Simulation summary

Compound; Space group; System; Method; Remark; Result
Ni3Co3Mn2; #99; -; rev-vdW-DF2; doubtful: it includes the strain energy of another functional's geometry; heat of formation -0.01 eV/atom
D019 Fe3Ge(10-11) surface; -; film thickness 6.0 Å; optPBE-vdW; -; vacuum work function 4.46 eV
ScBiO3; P21/c; -; MACE-MPA-0 (machine-learned potential); -; heat of formation -2.49 eV/atom
Sr2Zn2HgAl; P-6m2; -; BLYP; -; theoretical bandgap energy 0.00 eV
ScMn4Al8; I4/mmm; neutral Al-on-Mn antisite, 26-atom cell; rSCAN; -; density of electronic states g(E) within roughly 0.4 eV on either side of the Fermi level 0.517 states/eV per atom
Mn12Th; #139; molybdenum replacing manganese (14-fold site), substitution level 1/24; DFT-PBEsol; doubtful: the cells may be in different spin or electronic states, so their differences needn't come from the stated change; "density of electronic states g(E) within roughly 0.4 eV on either side of the Fermi level 1.360 states/eV per atom; M_tot per cell 0.004 μB; largest atomic spin magnetic moment 1.379 μB"
MnFeSi; P-62m; (10-10) surface, 16.4 Å film; HSEsol; doubtful; vacuum work function 4.41 eV
Bi6Te3S5; Cm; -; r2SCAN+D3(BJ); -; "mass density 7.259 g/cm3; mean nearest-neighbor separation 2.833 Å; lattice constant a 26.16 Å; b-axis lattice constant 4.184 Å; lattice parameter c 7.547 Å; conventional-cell β 95.45 °"
RuOsTiSi; #216; boron replacing silicon, substitution level 1/8; hybrid DFT (HSE06); -; "theoretical largest eigenvalue gap in the neighborhood of the Fermi level 0.568 eV; theoretical energy gap between occupied and unoccupied states 0.000 eV"
GaPd14V; #123; neutral palladium monovacancy (site 3 of 5), 32 atoms/cell; DFT (r2SCAN); -; "density of electronic states g(E) within roughly 0.4 eV on either side of the Fermi level 1.106 states/eV per atom; spin polarization around the Fermi energy 21.90 %; M_tot per cell 1.575 μB; largest atomic spin magnetic moment 1.740 μB"
Mg3VRh4; P4/mmm; (110) surface, 8.6 Å film; DFT (r2SCAN); -; theoretical bandgap energy 0.00 eV
ZnHg2Cd2Se5; #119; -; hybrid DFT (HSE06); -; theoretical direct band gap 0.746 eV